DFT results

Crystal & Case & Theory & Remark & s-like net spin within the atom's PAW radius [electrons] & np↑ − np↓ within the atomic PAW sphere [electrons] & Spin-up minus spin-down d occupation in the atom's PAW sphere [electrons] \\
\hline
amorphous InGaZnO4 cooled from the melt at 3 K/ps & Zn atom (neighbours O at 1.92, 1.94 and 1.95 Å; nearest metal Ga at 2.89 Å; 1.7 Å from the defect) at an O vacancy (charge +1; the missing O was bonded to 2 Ga and 1 Zn; nearest metals Ga at 1.6 Å, Zn at 1.7 Å, Ga at 2.1 Å, Zn at 3.6 Å and Zn at 3.6 Å) & LAK on r2SCAN geometries & a learned potential made the glass; this form is never the stable one in HSE06 & 0.028 & 0.040 & 0.013 \\
amorphous In-Ga-Zn oxide (In:Ga:Zn = 1:3:2) & In atom (neighbours O at 2.05, 2.14, 2.18, 2.18, 2.25 and 2.51 Å; nearest metal Ga at 2.93 Å; 5.22 Å from the defect) at an O vacancy holding one H (charge 0; as H on metal; the missing O was bonded to 3 Ga; nearest metals Ga at 1.9 Å, Ga at 1.9 Å, Ga at 2.0 Å, Ga at 3.3 Å and Ga at 3.3 Å) & r²SCAN & a learned potential made the glass; it may ionize in a larger cell; this form is never the stable one in HSE06 & 0.010 & 0.003 & 0.001 \\